Computed values

compound  symmetry  functional  B_0 [GPa]
monoclinic CuFe2P4O14  P21/c  r²SCAN+U  62